[GGA-PBE] ordered Si0.5Sn0.5 [Fm-3m, cubic]: cell volume per atom = 22.9 Å3/atom
[WC] HfTeF2 [P4/mmm, tetragonal], (001) biaxial strain, ε = +2%: cell volume per atom = 24.3 Å3/atom
[GGA-PBEsol] GaBN2 [P3m1, trigonal]: directional harmonic mean hole mass ⟨1/m_h*⟩⁻¹ = 0.710 m0, shear modulus (VRH average) = 138.2 GPa, modulus of elasticity (Hill average) = 349.1 GPa, c11 = 400.4 GPa, c12 = 163.3 GPa
[GGA-PBEsol] TiNbO4 [I-4m2, tetragonal], (001) biaxial strain, ε = +1.2%: DOS within ~0.2 eV of E_F = 0.591 states/eV per atom, near-E_F spin polarization = 40.32 %, max. atomic spin moment m_s = 0.323 μ_B, total energy per atom referenced to zero strain = 2.926 meV/atom, average of the two in-plane principal stresses (tension taken as positive) = 3.382 GPa